First-principles data

## theta-Al2O3 in C2/m, #12, interstitial hydrogen atom neighboring a magnesium-on-aluminum substitution (H(i)–Mg(Al)), ground-state structure at each charge state q
r2SCAN meta-GGA results
remark: not checked against measurements
lowest eigenvalue of the elastic dipole tensor in charge state 0 (positive for lattice expansion): 2.9 eV
second-largest principal component of the elastic dipole tensor for charge state 0 (positive if the defect expands the lattice): 9.7 eV
largest principal value of the elastic dipole tensor in charge state 0 (positive for lattice expansion): 11.7 eV

## HfO2 glass, one H2O molecule, static, min.-energy site, 1 cell, d(center–nearest atom) = 2.45 Å in pristine glass, min. contact d(H···O) = 1.56 Å
r2SCAN+rVV10 results
remark: a learned potential made the glass; for the intact gas, which may also react with the glass
7th highest guest harmonic frequency in the frozen-host approximation: 390 cm-1
8th highest guest harmonic frequency in the frozen-host approximation: 330 cm-1
9th highest guest harmonic frequency in the frozen-host approximation: 260 cm-1